According to r²SCAN+rVV10, amorphous Sn47Ga22In22W9 oxide (remark: a learned potential made the glass) has a mass per unit volume of 6.50 g/cm3.
At the r²SCAN+rVV10 level, amorphous Ga28Te66Se6 (remark: a learned potential made the glass) shows a mass per unit volume of 5.37 g/cm3.
According to r2SCAN meta-GGA, a-Zr–Cu–Ti (53 at.% Zr, 35 at.% Cu and 12 at.% Ti) (remark: a learned potential made the glass) has a density (d) of 6.865 g/cm3, a mean coordination number ⟨r⟩ of 12.16, an average nearest-neighbor bond length of 2.961 Å and a formation energy per atom of 0.004 eV atom⁻¹.
At the r²SCAN+rVV10 level, non-crystalline As–Te (31 at.% As and 69 at.% Te) (remark: a learned potential made the glass) shows a mass per unit volume of 5.53 g/cm3.